First-principles data

Task: estimate the PBEsol result for the band of the O-H stretch of weakly hydrogen-bonded OH bonded to Si (the higher in wavenumber of 2 such; 3 modes per cell) at the reacting site before the step O-H* + Hf(OMe)4 → O-Hf(OMe)3* + MeOH on low-cristobalite SiO2(101) (single-silanol coverage: 4.9 nm⁻²) (1.6 nm² cell) (remark: not checked against measurements).
Answer: infrared band strength per cell for out-of-plane polarisation 4.0 km/mol

Q: What does PBEsol give for the band of the Ge-H stretch of GeH2 bonded to Ge (the lower in wavenumber of 2 such; one mode per cell) at the reacting site after the step Ge2H6(g) → Ge2H5* + H* (at the two atoms of one dimer (bare Si and bare Ge)) on clean Si(001)-2×1 (2.4 nm² cell) (remark: not checked against measurements; the product may have lower forms; rough, from few k-points)?
A: The IR intensity per cell summed over both in-plane directions is 76 km/mol.